DFT results

HSE06+D3 run on BrCl (space group Cmcm), biaxially strained by -1% in the (100) plane finished: calculated smallest direct gap = 3.380 eV
MACE-MPA-0 (machine-learned potential) run on stannite Cu2CdSnS4 (space group I-42m) finished: average volume per atom = 22 Å³/atom